DFT results

Q: What does PBEsol+DMFT give for Ni₇Sn in P-6m2 (-3.6% (0001) biaxial strain)?
A: The highest long-lived on-site d-electron moment in the paramagnetic (PM) phase is 0.290 μ_B, the maximum instantaneous local moment of a d shell is 1.037 μ_B and the quasiparticle mass enhancement is 1.967.